First-principles data

When a vacancy of Ga next to interstitial F in wurtzite GaN [P63mc] (charge -1, spin 1/2, about C1 symmetry, nucleus: N with 4 Ga at 1.94 to 1.96 Å, 2.93 Å from the atom with the most spin) is calculated with hybrid DFT (HSE06), the p-orbital spin population in the atom's PAW sphere is 0.024 electrons.

We ran optB88-vdW//rev-vdW-DF2 on the reaction cyclo[C(C(CH)(CH2))CCHC(CH2)CHCH]* → cyclo[C(C(C)(CH2))CCHC(CH2)CHCH]* + H* on Ru(10-15) (remark: the same calculation in rev-vdW-DF2 missed its lab check) and found that its transition-state energy relative to the adsorbed reactant is 0.99 eV.

When the reaction Ta(CH3)(NH2)Cl2* → Ta(CH3)(NH)Cl2* + H* on N-terminated ε-TaN(10-11) is calculated with rev-vdW-DF2 (remark: this method puts whole depositions too far uphill), the reaction energy E_rxn, non-interacting separate adsorbates is -1.24 eV.

When gallium [Cmcm] (averaged over orientations, single crystal with fully diffuse surfaces) is calculated with r²SCAN + a Boltzmann size-effect model (remark: the lattice has imaginary phonons at 295 K in one or more functionals), the thin-film resistivity at 295 K and 5 nm thickness is 17.7 μΩ cm, the thin-film resistivity at 295 K and 10 nm thickness is 13.9 μΩ cm, the thin-film resistivity at 295 K and 20 nm thickness is 11.8 μΩ cm and the thin-film resistivity at 295 K and 50 nm thickness is 10.7 μΩ cm.